Calculated properties

Compound & Symmetry & Method & ρ [g/cm³] & Cell length a [Å] & Unit-cell parameter c [Å] \\
\hline
ScGa$_2$ & P6/mmm & PBEsol & 5.931 & 4.313 & 3.204 \\